PbCd2ZnSe4 (Pm), biaxial ε∥ = +1.2%, (001) plane by GGA-PBEsol -> ΔE vs. the undeformed cell 1.264 meV/atom, mean in-plane stress (negative in compression) 0.591 GPa
η-AuSn4 (Ccce), +1.6% axial strain in the [100] direction by r2SCAN+SOC (remark: doubtful) -> ΔE vs. the undeformed cell 1.209 meV/atom
chalcopyrite CuAlS2 (I-42d), +2% uniaxial strain along [001] by PET-MAD-S 1.6 (machine-learned potential) -> ΔE vs. the undeformed cell 1.297 meV/atom, uniaxial stress (+ tensile, − compressive) 1.147 GPa
Rh3Pt3Au2Zn4 (I4/mmm), -2.4% uniaxial strain along [001] by SevenNet-0 (machine-learned potential) -> ΔE vs. the undeformed cell 0.585 meV/atom, uniaxial stress (+ tensile, − compressive) -0.530 GPa
Al5P3BiSb (R3m), +5.4% shear strain between [1-100] and [0001] by HSE -> ΔE vs. the undeformed cell 7.051 meV/atom, tangential stress 1.694 GPa
SnSTe (I2_12_12_1), -3% axial strain in the [100] direction by r2SCAN+D3(BJ)+SOC -> ΔE vs. the undeformed cell 2.008 meV/atom, uniaxial stress (+ tensile, − compressive) -0.637 GPa
Zn2CdHgS3Se (Amm2), +1.5% biaxial strain in the (100) plane by Stillinger-Weber (force field) -> ΔE vs. the undeformed cell 3.883 meV/atom, mean in-plane stress (negative in compression) 1.780 GPa
Ba3B2Ti3O12 (P-62m), biaxial ε∥ = +1.6%, (0001) plane by PET-OMat-S+D3(BJ) (machine-learned potential) -> ΔE vs. the undeformed cell 4.861 meV/atom, mean in-plane stress (negative in compression) 3.598 GPa
GeSi3 (P-6m2), -3% biaxial strain parallel to (0001), zero out-of-plane strain by r²SCAN -> ΔE vs. the undeformed cell 30.14 meV/atom, mean in-plane stress (negative in compression) -8.205 GPa
zirconium disulphide (ZrS2) (P6_3mc), +2% axial strain in the [11-20] direction by PET-OMat-S+D3(BJ) (machine-learned potential) -> ΔE vs. the undeformed cell 3.310 meV/atom, uniaxial stress (+ tensile, − compressive) 2.382 GPa
BeHg3S4 (I-42m), biaxial ε∥ = -0.5%, (001) plane by r2SCAN+D3(BJ)-ATM -> ΔE vs. the undeformed cell 0.229 meV/atom, mean in-plane stress (negative in compression) -0.332 GPa
TaNiGa (F-43m), biaxial ε∥ = +2%, (001) plane by optB88-vdW -> ΔE vs. the undeformed cell 10.98 meV/atom, mean in-plane stress (negative in compression) 5.501 GPa
GaAl3PAs3 (Cm), biaxial ε∥ = -1.5%, (010) plane by PET-OMAD-S (machine-learned potential) -> ΔE vs. the undeformed cell 4.471 meV/atom, mean in-plane stress (negative in compression) -2.156 GPa
SiSn (P6_3mc), -1.5% biaxial strain parallel to (0001), zero out-of-plane strain by r2SCAN+D3(BJ)+SOC -> ΔE vs. the undeformed cell 6.570 meV/atom, mean in-plane stress (negative in compression) -2.704 GPa
wurtzite magnesium selenide (P6_3mc), biaxial ε∥ = +1.5%, (11-20) plane by BEEF-vdW -> ΔE vs. the undeformed cell 2.688 meV/atom, mean in-plane stress (negative in compression) 1.075 GPa
MgZnSe2 (R-3m), -1% biaxial strain in the (0001) plane by r²SCAN -> ΔE vs. the undeformed cell 2.006 meV/atom, mean in-plane stress (negative in compression) -1.605 GPa
MoSi2-type Au2Al, biaxial ε∥ = +2%, (110) plane by EAM (force field) -> ΔE vs. the undeformed cell 6.941 meV/atom, mean in-plane stress (negative in compression) 3.028 GPa
CdGa4P4Se (R3m), ε = +1% along [0001], all other strain components zero by r²SCAN -> ΔE vs. the undeformed cell 1.128 meV/atom, uniaxial stress (+ tensile, − compressive) 1.662 GPa
MgZn5S2Se4 (Cm), -1% axial strain in the [001] direction by r²SCAN -> ΔE vs. the undeformed cell 0.728 meV/atom, uniaxial stress (+ tensile, − compressive) -1.048 GPa
CsClF6 (R-3), biaxial ε∥ = -0.8%, (0001) plane by r2SCAN+D3(BJ)-ATM -> ΔE vs. the undeformed cell 0.278 meV/atom, mean in-plane stress (negative in compression) -0.347 GPa
InGa2Al3Sb6 (P3m1), biaxial ε∥ = +1%, (11-20) plane by AM05 -> ΔE vs. the undeformed cell 1.696 meV/atom, mean in-plane stress (negative in compression) 0.889 GPa
AlScN2 (C2/m), +1.5% biaxial strain in the (100) plane by SevenNet-l3i5 (machine-learned potential) -> ΔE vs. the undeformed cell 6.627 meV/atom, mean in-plane stress (negative in compression) 6.771 GPa
magnesium pyrovanadate (Mg2V2O7) (P-1), -3% biaxial strain parallel to (010), zero out-of-plane strain by PET-MAD-S 1.6 (machine-learned potential) -> ΔE vs. the undeformed cell 14.82 meV/atom, mean in-plane stress (negative in compression) -6.612 GPa
Li4OBr2 (I4/mmm), +1.5% uniaxial strain along [110] by r²SCAN -> ΔE vs. the undeformed cell 0.683 meV/atom, uniaxial stress (+ tensile, − compressive) 0.964 GPa